Computed values

rev-vdW-DF2 run on CH3CH2I adsorbed on Ru(0001) precovered with 5.9 Cl per nm², 1.02 nm² cell (remark: this method missed its lab check on clean surfaces) finished: chemisorption or physisorption energy (negative if bound) = -1.14 eV, adsorption energy penalty vs. the clean surface (positive = weaker binding) = 0.29 eV
r2SCAN on r2SCAN+rVV10 geometries run on freestanding polar orthorhombic (Pmn2_1) HfO₂ (011) slab with 5 cation layers, indexed on a 3.4 × 5.1 × 3.8 Å cell, with 2 × (O replaced by 2 F) on each face per 43 Å² cell, faces named by its polarization as cut (remark: not checked against measurements; the film left that phase as it relaxed, and what it became depends on the search) finished: surface excess energy per unit area, averaged over the top and bottom surfaces and referenced to the crystal and free HF and H₂O at 0 K = -0.483 J/m2, energy measured from bulk monoclinic (P21/c) and reservoirs of free HF and H₂O at 0 K = -6.0 meV per cation, difference in vacuum energy level, positively poled face minus negatively poled face = 0.00 eV
rev-vdW-DF2//r2SCAN+rVV10 run on clean GaAs(110), reaction CBr4(g) → CBr3* + Br* (dissociative adsorption; CBr3 goes to the As atom and Br to the Ga atom) at two top atoms that face each other across a trough (bare Ga and bare As), 1.35 nm² cell (remark: r2SCAN+rVV10 missed its lab check on barriers; a spin crossing wasn't calculated) finished: energy barrier from a local minimum to a saddle point, largest along the path = 0.34 eV, E_TS relative to separated reactants = -0.20 eV, reverse activation barrier, largest minimum-to-saddle rise = 1.27 eV, ΔE‡_overall, largest rise from any state to a subsequent one = 0.34 eV
DD-PBE0 on HSE06 geometries run on rutile SnO₂, Au(Sn), charge 0, spin 1/2, about C2h symmetry, nucleus: Sn with 6 O at 2.01 to 2.07 Å, 3.22 Å from the atom with the most spin, mean of 2 alike (remark: the isotropic part lacks core polarization) finished: a_iso(¹¹⁹Sn) = 140 MHz, axial component b of the tin-119 hyperfine tensor (A∥ = A_iso + 2b) = -6.23 MHz
ωB97M-V without VV10//ωB97X-D3(BJ) run on gaseous AsH(NEt2)2, name: bis(diethylamino)arsine (remark: not checked against measurements) finished: mean static electronic polarisability = 22.1 Å^3
r2SCAN ΔSCF on r2SCAN+rVV10 geometries run on H-covered Si(100)-p(2×1) with all dimers doubly occupied (one H per dimer Si), surface Si atom (bonded to 3 Si, and to Ni of the adsorbate; 0.1 Å below the adsorbate-free surface's top heavy atom) beside the adsorbed product of the step Si-H* + Ni(acac)2 → Si-Ni(acac)* + Hacac, adsorbed at a surface density of 0.85 × 10¹⁴ per cm² (remark: its lab check passed, but had no case like this; the product may have lower forms) finished: Si 2p3/2 binding energy (referenced to the vacuum level of the adsorbate-free surface, calibrated to one measured line) = 103.77 eV, Si 2p3/2 relative binding energy (substrate line set to zero) = -0.08 eV, initial-state Si 2p3/2 chemical shift referenced to the substrate signal = -0.02 eV, ΔBE_final(Si 2p3/2) vs. substrate peak = -0.06 eV
DD-PBE0 on HSE06 geometries run on zircon-type HfSiO₄, (F(O) + Si(Hf)) complex, charge +2, spin 1/2, about C1 symmetry, nucleus: Hf with 8 O at 2.05 to 2.56 Å, 2.15 Å from the atom with the most spin (remark: the isotropic part lacks core polarization) finished: ¹⁷⁷Hf isotropic hyperfine parameter a_iso = -16.1 MHz, dipolar ¹⁷⁷Hf hyperfine coupling constant T (A∥ = a_iso + 2T) = 0.51 MHz
r2SCAN-D4/SMD//B3LYP-D4 run on silicon–oxygen bond rupture by HF₂⁻ together with NH₄⁺ in water for the Si(CH₃)₂(OH)–OSiH₃ cluster representing a low-k organosilicate, microsolvated by 3 additional H2O, c(preassociated etchant) = 1 mol/L, associative path (remark: this method missed its lab check) finished: maximum Gibbs energy rise from the reactants or any minimum to a later transition state at 25 °C = 69.8 kJ/mol, log10(k_Eyring/s⁻¹) per bond at 25 °C with 1 mol/L pre-associated etchant = 0.6
rev-vdW-DF2 run on the reaction Rh(C2H4)2(acac)* → Rh(C2H4)2* + acac* on Rh(211) precovered with 4.5 Si per nm², 1.78 nm² cell, acac: acetylacetonate finished: Rh–O distance in the transition state, breaking bond = 3.21 Å, imaginary frequency of the transition state (magnitude, rigid slab) = 33 cm⁻¹, transition-state net Bader charge of the adsorbate = -2.15 e, ZPE difference between transition state and initial state = -0.07 eV
GGA-PBEsol run on Pca2₁ Hf₀.₅Zr₀.₅O₂ with 12.5% Sc on cation sites, compensated by vacancies on 3.12% of O sites, -2% biaxial strain relative to the polar phase's (111) plane, lowest-energy orientation for this phase, one Hf₁₄Zr₁₄Sc₄O₆₂ SQS cell (remark: not checked against measurements; the polar phase is strongly distorted; the best-oriented polar phase is strongly distorted) finished: relative energy with respect to the ferroelectric Pca2_1 film = -0.3 meV per formula unit
PBE0-D3(BJ)/SMD//B3LYP-D4 run on the aqueous cleavage of the Ge-Si bond of Ge(SiH3)(OH)F-SiH3 (a cluster model of SiGe) by water, 3 further explicit waters, in pure water, associative path (remark: this method missed its lab check) finished: ΔG_RC relative to isolated reactants (T = 25 °C) = 10.9 kJ/mol, ΔG of the first intermediate (adduct) vs. separated reactants at 25 °C = 60.5 kJ/mol, G_rel(TS2) at 25 °C (Ge–Si bond rupture, isolated reactants = 0) = 150.5 kJ/mol, relative free energy of the bond-cleaved second intermediate bearing a new group on its center (25 °C, sum of isolated reactants set to zero) = 145.5 kJ/mol, ΔG of the product complex vs. separated reactants (25 °C) = 2.2 kJ/mol
r2SCAN on HSE06 geometries run on β-Ga₂O₃, (Al(Ga) + Be(Ga)) complex, charge 0, spin 1/2, on the Ga site with 4 O at a mean 1.84 Å and the Ga site with 6 O at a mean 2.00 Å, about C1 symmetry, nucleus: Ga with 6 O at 1.94 to 2.09 Å, 4.2 Å from the atom with the most spin finished: e²qQ/h for ⁶⁹Ga = 9.14 MHz, spin-up minus spin-down electron count in the atom's Voronoi cell = 0.000 electrons